First-principles data

crystal, space group, case, theory, result
Y2Au2Zn2Hg, C2/m, -, HSE12, density of states within about 0.4 eV of the Fermi level 0.368 states/eV per atom; energy of mixing from Y2Au2Zn3 and Y2Au2Hg3 in the C2/m structure -17.02 meV/atom
ordered Mg2.5Zn0.5Ag, Pbam, "neutral V_Ag, 32-atom host supercell", r²SCAN-L, density of states within about 0.4 eV of the Fermi level 0.302 states/eV per atom